orthorhombic Ti₄Cr₂Ge₅ (Ibam) by r2SCAN meta-GGA → density 6.57 g/cm³, energy above competing phases -9 meV/atom, cohesive energy 4.59 eV/atom, states at Fermi level 0.59 per eV per atom
SrBS3 (C2/c), no spin by r2SCAN meta-GGA → computed least direct gap 2.75 eV
monoclinic Sr₃LaZrNb₃O₁₂ (C2/c) by r2SCAN meta-GGA → largest atomic moment 0.57 μB, magnetisation 0.01 T, size of the spin polarisation at Fermi level 9 %
orthorhombic Nb₂N₃ (Pnma), (013) facet by r2SCAN meta-GGA → surface energy 1.52 J/m²
orthorhombic LaMn₂B₆ (Immm), (211) facet by r2SCAN meta-GGA → work function 3.76 eV
ReFePt2 (I4/mmm) by r2SCAN meta-GGA → bulk modulus 272 GPa
orthorhombic SrCaAu₂As₂ (Imm2) by r2SCAN meta-GGA → bulk modulus 67 GPa
orthorhombic LaNbF₇ (Pmmm) by r2SCAN+rVV10 → volume 17.1 Å³ per atom